Calculated properties

We ran r2SCAN on BaSrZnSeO6 (space group F-43m) and found that its maximum phonon frequency at Γ (simulation cell) is 680.4 cm⁻¹. We ran HSE06 on Mg2HfTiO6 (space group R3) and found that its maximum phonon frequency at Γ (simulation cell) is 700.1 cm⁻¹ and its enthalpy of mixing ΔH_mix from the R-3 end members MgTiO3 and MgHfO3 is 5.168 meV per atom. When ZnP2 (zinc diphosphide) (space group Pna2_1) is calculated with BEEF-vdW, the maximum phonon frequency at Γ (simulation cell) is 458.0 cm⁻¹. We ran EAM (force field) on CuNi2Co (space group P4/mmm) and found that its maximum phonon frequency at Γ (simulation cell) is 315.3 cm⁻¹. We ran r2SCAN on Al4GeAs2Se (space group I-42m) and found that its maximum phonon frequency at Γ (simulation cell) is 389.3 cm⁻¹. When LaCrO3 (space group R-3c) is calculated with r2SCAN (remark: not the ground state), the maximum phonon frequency at Γ (simulation cell) is 728.4 cm⁻¹ and the largest on-site spin moment is 2.515 μ_B. When LaCrO3 (Pnma) is measured, the ordered moment is 2.45 μB (for Cr, 4.2 K). We ran PET-OMat-S (machine-learned potential) on Sr2MnZnO2Se2 (space group Cm) (in the Sr2MnZnO2S2 lattice) and found that its maximum phonon frequency at Γ (simulation cell) is 601.8 cm⁻¹. We ran HSE06 on KNa3Cu2As2 (space group Pm) and found that its maximum phonon frequency at Γ (simulation cell) is 282.9 cm⁻¹ and its enthalpy of mixing ΔH_mix from the Cmcm end members Na2CuAs and K2CuAs is 24.05 meV per atom. When Sr2Ga2Al2Te5S3 (space group P1) is calculated with r2SCAN, the maximum phonon frequency at Γ (simulation cell) is 434.2 cm⁻¹ and the enthalpy of mixing ΔH_mix from the P4/nbm end members SrGaAlTe4 and SrGaAlS4 is 40.35 meV per atom. We ran r2SCAN on Al3GaC2O2 (space group Fmm2) and found that its maximum phonon frequency at Γ (simulation cell) is 824.7 cm⁻¹ and its enthalpy of mixing ΔH_mix from the P-4m2 end members Al2CO and Ga2CO is -15.61 meV per atom. We ran PET-MAD-S 1.6 (machine-learned potential) on Rb2KPdCl4F2 (space group C2/m) and found that its maximum phonon frequency at Γ (simulation cell) is 493.4 cm⁻¹. When Ba2TaVN6 (space group Amm2) is calculated with PBEsol, the maximum phonon frequency at Γ (simulation cell) is 1181 cm⁻¹. When Na2SnCl4F2 (space group C2/m) is calculated with SevenNet-0 (machine-learned potential), the maximum phonon frequency at Γ (simulation cell) is 407.8 cm⁻¹. We ran r2SCAN+rVV10 on GeO (space group P4/nmm) and found that its maximum phonon frequency at Γ (simulation cell) is 566.2 cm⁻¹. When In2Ga2Al2Sb5As (space group P1) is calculated with HSE06, the maximum phonon frequency at Γ (simulation cell) is 328.0 cm⁻¹ and the enthalpy of mixing ΔH_mix from the Cc end members InGaAlAs3 and InGaAlSb3 is 8.331 meV per atom. We ran PBEsol on tetragonal tungsten(VI) oxide (space group P4/nmm) (-2.4% (100) biaxial strain) and found that its maximum phonon frequency at Γ (simulation cell) is 1052 cm⁻¹, its energy relative to the unstrained structure is 13.49 meV per atom and its mean biaxial stress (tension positive) is -6.801 GPa.